Task: estimate the PBEsol result for Si: silicon with 1 C and 2 Si added, structure dfbdc1.
Answer: energy from the start -3.11 eV